{"formula": "reaction HCl* → Cl* + H* on Si-terminated NbSi2(10-12) precovered with 13.7 F per nm²", "case": "cell cross-section 1.53 nm^2", "xc": "harmonic transition-state theory on RPBE//rev-vdW-DF2", "remark": "the surface itself rearranges; the layer rearranges into a higher form than its reference, and a lower one may exist; may include a further rebuilding of the surface; any barrier to entering the layer is left out", "base-10 logarithm of the reaction probability per incident gas molecule at 300 °C, if not blocked by the layer": -8.9}
{"formula": "SiH2Cl2 on unpassivated amorphous Al2O3", "case": "coverage 0.90 × 10¹⁴ cm⁻², molecular state", "xc": "r2SCAN+rVV10", "remark": "not checked against measurements; one small patch, and a learned potential made the glass; at best metastable, as a reacted form is lower in r2SCAN+rVV10", "adsorption energy, negative when adsorption is favourable [eV]": -0.65}
{"formula": "complexation of aqueous [Ru(OH)4(H2O)2] by H3PO4 to form [Ru(H2PO4)(OH)3(H2O)2] with loss of H2O", "case": "ligand, in any protonation state: phosphate", "xc": "LC-ωPBE-D3(BJ)/SMD//B3LYP-D4 with no outer waters", "remark": "not checked against measurements, and ωB97M-V/SMD's mean absolute error on binding constants is 9.3 log units", "log10(K_eq) at T = 25 °C": 9.3}
{"formula": "W(CO)6 on GaN(0001) terminated by a 3:1 mix of OH and H2O on the top Ga atoms", "case": "coverage 0.95 × 10¹⁴ cm⁻², molecular state", "xc": "HSE06-D3//r2SCAN+rVV10", "remark": "not checked against measurements; the slab has an unscreened polarization field; the surface is metastable, as it has a lower form", "adsorption energy, negative when adsorption is favourable [eV]": -0.46}
{"formula": "Ge at the Mo(110)/α-quartz SiO2(0001) coincidence interface with O-terminated SiO2", "case": "ground-state interstitial site, one solute per 1.19 nm² of interface, 17:6 surface-cell match, rotation angle 4.7°, SiO2 under -0.9% and -4.3% in-plane strain", "xc": "r²SCAN", "remark": "not checked against measurements; an idealized interface, with no sites tried inside the SiO2; the partner has distorted", "energy of the segregated solute minus that of the solute on a substitutional site in bulk Mo [eV]": -0.88}
{"formula": "formation of cyclo[CH2CH2CHCHCH]* and H* from cyclo[CH2CH2CH2CHCH]* on the Rh(100) facet", "xc": "r2SCAN+rVV10//rev-vdW-DF2", "remark": "not checked against measurements", "energy change of the surface reaction, each species adsorbed on its own [eV]": -0.42}
{"formula": "antimony in place of an titanium atom in amorphous TiB2", "case": "arithmetic mean over sites", "xc": "RPBE on r2SCAN geometries", "remark": "not checked against measurements; a learned potential made the glass; some hops differ from the host atom's; only 2 sites gave a value; sites were chosen for an easy hop of the host's atom", "attractive interaction energy with a neighbouring Ti vacancy (negative if repulsive) [eV]": 0.75, "activation energy offset from titanium self-diffusion by vacancy hopping (migration energy difference minus vacancy binding energy) [eV]": -1.06}
{"formula": "intermetallic TiAl3", "sg": "#139", "case": "V_Ti–S complex, 3 Ti and 9 Al neighbouring S, after migration of one Al from its own sublattice to that of Ti, energy to create the vacancy included, S supplied by S2 gas, Ti removed to a pure Ti reservoir", "xc": "RPBE on rescaled r2SCAN geometries", "remark": "not checked against measurements", "solution energy without ZPE correction [eV]": 1.56, "ZPE-corrected solution energy (ZPE from r2SCAN) [eV]": 1.58}
{"formula": "amorphous In-Zn mixed oxide with a molar In-to-Zn ratio of 1:2", "case": "O atom (neighbours In at 2.06 Å (which has 3 O), In at 2.19 Å (6 O), In at 2.20 Å (6 O); 1.71 Å from the defect) at an O vacancy with two H 4.1 and 4.2 Å away (charge 0; as two H on metals; the missing O was bonded to 4 In; the metals nearest to the vacant site are In at 2.3 Å, In at 2.6 Å, In at 2.6 Å, In at 2.8 Å and Zn at 3.0 Å)", "xc": "HSE06 ΔSCF on r2SCAN geometries", "remark": "not checked against measurements; a learned potential made the glass", "E_B(O 1s) − ⟨E_B(O 1s, defect-free film)⟩ [eV]": -0.50}
{"formula": "Zn transport along the (11-24)/[1-100] symmetric tilt grain boundary in hexagonal close-packed Ru", "xc": "PBEsol", "remark": "the same calculation in r2SCAN missed its lab check", "vacancy-mediated migration barrier of substitutional Zn on Ru sites along [1-100], as an Zn–vacancy pair [eV]": 1.76, "vacancy-mediated migration barrier of substitutional Zn on Ru sites along [22-4-3], as an Zn–vacancy pair [eV]": 1.81, "Zn interstitial/interstitialcy migration energy, [1-100] direction [eV]": 2.26, "Zn interstitial/interstitialcy migration energy, [22-4-3] direction [eV]": 1.92}
{"formula": "rutile TiO2", "sg": "P42/mnm", "case": "vanadium (V, which isn't a vacancy) on Ti's site, charge -1, spin 1, about D2h symmetry, nucleus: Ti with 6 O at 1.92 to 2.02 Å, 3.54 Å from the atom with the most spin, mean of 4 alike", "xc": "DD-PBE0 on HSE06 geometries", "remark": "not checked against measurements", "quadrupole coupling constant eQV_zz/h for titanium-47 [MHz]": -13.5}
{"formula": "4H-SiC", "case": "(H_i + O_C) complex, at a hexagonal (h) C lattice site, total spin moment 0 μB in the +3 charge state and 1 μB in the +2 charge state", "xc": "HISS", "remark": "one charge is never the lowest (negative U); the pair isn't bound at some charges", "total mass-weighted distortion ΔQ (+3/+2) [amu^½ Å]": 4.21, "largest atom displacement on changing charge state, +3/+2 [Å]": 0.87}
{"formula": "the product complex of the gas-phase ligand exchange Rh(EtCp)(cod) + AlH3 → RhH(cod) + AlH2(EtCp)", "case": "singlet; cod: 1,5-cyclooctadiene", "xc": "r2SCAN-D4//ωB97X-D3(BJ)", "remark": "not checked against measurements", "enthalpy change from the free reactants at 298 K [kJ/mol]": -102.0}
{"formula": "BN", "sg": "#216", "case": "substitutional C on the B site at a perfect screw dislocation, Burgers vector 1/2⟨110⟩, line along ⟨110⟩, lowest-energy core found, one defect per 10.2 Å of dislocation line", "xc": "HSE06 on r2SCAN geometries", "remark": "the same calculation in r2SCAN missed its lab check in Si", "binding energy to the dislocation (positive = attractive) at a Fermi level 1.71 eV above the VBM [eV]": 0.87, "binding energy to the dislocation (positive = attractive) at a Fermi level 4.51 eV above the VBM [eV]": 4.28}
{"formula": "α-quartz SiO2", "sg": "#154", "case": "(Ga_Si + Al_Si) complex, charge -1, spin 1/2, about C1 symmetry, nucleus: Si with 4 O at 1.58 to 1.63 Å, 3.67 Å from the atom with the most spin", "xc": "r2SCAN on HSE06 geometries", "remark": "the isotropic part lacks core polarization", "isotropic hyperfine interaction with the ²⁹Si nucleus [MHz]": 1.62, "axial component b of the ²⁹Si hyperfine tensor (A∥ = a + 2b) [MHz]": -0.28}
{"formula": "H transfer to the surface (SiH3N(CH3)2* → SiH2N(CH3)2* + H*) on the Si-terminated (112) slab of tetragonal MoSi2 with a preadsorbed Mo layer of 19.4 atoms nm⁻²", "case": "cell cross-section 1.24 nm^2", "xc": "harmonic transition-state theory on rev-vdW-DF2", "remark": "this method missed its lab check on clean surfaces' barriers; the surface itself rearranges; the layer rearranges into a lower form than its reference; an adsorbed state may be short-lived; it may split as it lands; the barrier may be far too high, as the top wasn't joined to the reactant; no saddle, as the path falls straight to the products; may be too fast, as any rise to the separated fragments isn't counted; further bonds break past the saddle", "log10 k_f(200 °C) in s⁻¹": 9.3, "log10 k_f(300 °C) in s⁻¹": 10.0, "log10 k_f(400 °C) in s⁻¹": 10.4}
{"formula": "gaseous SiF2(iPr-amd)", "case": "name: (N,N'-diisopropylacetamidinato)difluorosilicon", "xc": "ωB97M-V//ωB97X-D3(BJ)", "remark": "not checked against measurements", "adiabatic electron affinity (AEA) for forming the rearranged anion [eV]": 1.90}
{"formula": "clean hexagonal La2O3(0001)", "case": "Cl atom (bonded to Si, and to La of the surface) of intact adsorbed SiMe3Cl, areal coverage of 0.83 per square nanometer", "xc": "r2SCAN+rVV10", "remark": "at best metastable, as a reacted form is lower", "bond length d(Cl-Si) [Å]": 2.11, "Cl(adsorbate)-La(surface) bond distance [Å]": 3.22, "z coordinate relative to the highest non-hydrogen atom of the slab without adsorbate [Å]": 2.7}
{"formula": "BH2(ads) on N(CH3)2-precovered Mo(110) with a N(CH3)2 areal density of 4.5 × 10^14 cm⁻²", "case": "cell cross-section 1.12 nm^2", "xc": "optB88-vdW//rev-vdW-DF2", "remark": "the same calculation in rev-vdW-DF2 missed its lab check on clean surfaces; the layer rearranges into a higher form than its reference, and a lower one may exist", "formation energy with BH3(g) and H2(g) as reference states [eV]": -1.69, "shift in adsorption energy vs. the clean surface (positive if weaker) [eV]": 0.62}
{"formula": "potassium-doped tetragonal Hf0.5Zr0.5O2 (space group P42/nmc) with K on 6.25% of its cation sites and compensating vacancies on 4.69% of its O sites", "case": "zero pressure, one Hf15Zr15K2O61 SQS", "xc": "r²SCAN", "remark": "the same calculation in r2SCAN+rVV10 missed its lab check; the tetragonal cell is distorted, and is tetragonal only on average", "one third of the trace of the static dielectric tensor at fixed strain": 29.1, "smallest principal component of the clamped static dielectric tensor": 24.0, "second-largest principal static permittivity at constant strain": 28.1, "largest eigenvalue of the static dielectric tensor at fixed strain": 35.1}
{"formula": "amorphous In-Ga-Zn oxide (In:Ga:Zn = 4:2:3)", "case": "Zn atom (bonded to 4 O; 3.84 Å from the defect) at an O vacancy holding one H (charge -1; as H on metal; the missing O was bonded to 1 In, 1 Ga and 1 Zn; nearest metals Ga at 1.8 Å, Zn at 2.5 Å, In at 2.6 Å, Zn at 3.0 Å and In at 3.5 Å)", "xc": "HSE06 on r2SCAN geometries", "remark": "such values missed their lab check; a learned potential made the glass; it may ionize in a larger cell; metals trap two of the electrons, and in HSE06 such forms are almost never as stable as charge +1", "electric quadrupole interaction constant C_Q(⁶⁷Zn) [MHz]": 20.8}
{"formula": "perovskite BaTiO3:La,Al (3 La_Ba + 3 Al_Ti per 8 f.u.)", "case": "single SQS, zero stress, space group Cm, pseudocubic a ≤ b ≤ c", "xc": "PBEsol on r2SCAN+rVV10 geometries", "remark": "not checked against measurements", "mean Born dynamical charge of titanium in the a direction [e]": 6.11, "bb component of the Born effective charge tensor averaged over Ti sites [e]": 6.71, "average c-axis Born charge of titanium [e]": 6.71, "mean Born dynamical charge of aluminum in the a direction [e]": 3.98, "bb component of the Born effective charge tensor averaged over Al sites [e]": 3.33, "average c-axis Born charge of aluminum [e]": 3.33}
{"formula": "short-circuited RuO2(100)/Pca2_1-Hf0.5Zr0.5O2(001)/RuO2(100) heterostructure with each electrode terminated by its O plane", "case": "8 cation planes thick, ordered alloy, rutile RuO2 strained to fit the film, abrupt single-domain model, polarization counted from cubic fluorite, with 1/2 O added and 1/2 H added for each outermost cation at its top interface, polarized toward the top interface", "xc": "PBEsol with a finer k-mesh on r2SCAN+rVV10 geometries", "remark": "the same calculation in HSE06 missed its lab check; sensitive to spin", "φ_Bn at the interface where P points from the electrode into the film [eV]": 3.22, "Φ_n (P pointing toward the interface) [eV]": 3.36, "hole Schottky barrier height with polarization pointing away from the interface [eV]": 0.87, "p-type SBH (polarization into the interface) [eV]": 0.73}
{"formula": "ZnO (wurtzite), Zr content 2.08% of cation sites, compensating cation vacancies 2.08% of cation sites", "case": "zero pressure, one Zn46ZrO48 SQS", "xc": "r2SCAN+rVV10", "volume per cation site [Å³]": 23.41, "unit-cell c/a ratio": 1.582, "u_avg (wurtzite internal parameter)": 0.3865}